DFT results

formula; space group; system; method; remark; energy of substitution [eV]
rhombohedral TiSe₂O₆; R3; scandium atom occupying a titanium lattice site, 1 in 4; r2SCAN+rVV10; doubtful: it includes the strain energy of another functional's geometry; 0.71